Calculated properties

1. gaseous Mg(iPr-amd)2, name: bis(N,N'-diisopropylacetamidinato)magnesium: ωB97M-V//ωB97X-D3(BJ) N 2p contribution to the orbital from which the electron is removed in vertical ionisation 87 %, C 2p contribution to the orbital from which the electron is removed in vertical ionisation 7 %, rms radius of the hole orbital for vertical ionization 1.9 angstrom
2. gaseous Nb(NMe2)5, name: pentakis(dimethylamido)niobium: ωB97M-V//ωB97X-D3(BJ) N 2p contribution to the orbital from which the electron is removed in vertical ionisation 76 %, H 1s contribution to the orbital from which the electron is removed in vertical ionisation 16 %, rms radius of the hole orbital for vertical ionization 2.2 angstrom
3. gaseous GeMe3(NHMe), name: trimethyl(methylamino)germane: ωB97M-V//ωB97X-D3(BJ) N 2p contribution to the orbital from which the electron is removed in vertical ionisation 72 %, C 2p contribution to the orbital from which the electron is removed in vertical ionisation 12 %, H 1s contribution to the orbital from which the electron is removed in vertical ionisation 10 %, rms radius of the hole orbital for vertical ionization 1.6 angstrom
4. gaseous SiF3(NCO), name: trifluoro(isocyanato)silane: ωB97M-V//ωB97X-D3(BJ) N 2p contribution to the orbital from which the electron is removed in vertical ionisation 57 %, O 2p contribution to the orbital from which the electron is removed in vertical ionisation 35 %, F 2p contribution to the orbital from which the electron is removed in vertical ionisation 5 %, rms radius of the hole orbital for vertical ionization 1.6 angstrom
5. gaseous Nb(NtBu)H3, name: (tert-butylimido)trihydridoniobium: ωB97M-V//ωB97X-D3(BJ) N 2p contribution to the orbital from which the electron is removed in vertical ionisation 50 %, Nb 4d contribution to the orbital from which the electron is removed in vertical ionisation 24 %, C 2p contribution to the orbital from which the electron is removed in vertical ionisation 15 %, H 1s contribution to the orbital from which the electron is removed in vertical ionisation 7 %, rms radius of the hole orbital for vertical ionization 1.7 angstrom
6. gaseous HfF(NMe2)3, name: tris(dimethylamido)fluorohafnium: ωB97M-V//ωB97X-D3(BJ) N 2p contribution to the orbital from which the electron is removed in vertical ionisation 69 %, H 1s contribution to the orbital from which the electron is removed in vertical ionisation 18 %, Hf 5d contribution to the orbital from which the electron is removed in vertical ionisation 7 %, rms radius of the hole orbital for vertical ionization 1.6 angstrom
7. gaseous HfCl3(NCO), name: trichloro(isocyanato)hafnium: ωB97M-V//ωB97X-D3(BJ) N 2p contribution to the orbital from which the electron is removed in vertical ionisation 50 %, O 2p contribution to the orbital from which the electron is removed in vertical ionisation 28 %, Cl 3p contribution to the orbital from which the electron is removed in vertical ionisation 19 %, rms radius of the hole orbital for vertical ionization 2.1 angstrom
8. gaseous Sn(NH2)3, name: triamidotin: ωB97M-V//ωB97X-D3(BJ) N 2p contribution to the orbital from which the electron is removed in vertical ionisation 44 %, Sn 5p contribution to the orbital from which the electron is removed in vertical ionisation 27 %, Sn 5s contribution to the orbital from which the electron is removed in vertical ionisation 23 %, rms radius of the hole orbital for vertical ionization 2.0 angstrom
9. gaseous La(NH2)3, name: triamidolanthanum: ωB97M-V//ωB97X-D3(BJ) N 2p contribution to the orbital from which the electron is removed in vertical ionisation 97 %, rms radius of the hole orbital for vertical ionization 2.5 angstrom
10. gaseous AlMe2(Me-amd), name: (N,N'-dimethylacetamidinato)dimethylaluminium: ωB97M-V//ωB97X-D3(BJ) N 2p contribution to the orbital from which the electron is removed in vertical ionisation 86 %, H 1s contribution to the orbital from which the electron is removed in vertical ionisation 11 %, rms radius of the hole orbital for vertical ionization 1.8 angstrom
11. gaseous Ti(NEtMe)4, name: tetrakis(ethylmethylamido)titanium: ωB97M-V//ωB97X-D3(BJ) N 2p contribution to the orbital from which the electron is removed in vertical ionisation 75 %, H 1s contribution to the orbital from which the electron is removed in vertical ionisation 12 %, C 2p contribution to the orbital from which the electron is removed in vertical ionisation 7 %, rms radius of the hole orbital for vertical ionization 2.2 angstrom
12. gaseous ZnEt(NMe2), name: (dimethylamido)(ethyl)zinc: ωB97M-V//ωB97X-D3(BJ) N 2p contribution to the orbital from which the electron is removed in vertical ionisation 75 %, H 1s contribution to the orbital from which the electron is removed in vertical ionisation 18 %, rms radius of the hole orbital for vertical ionization 1.5 angstrom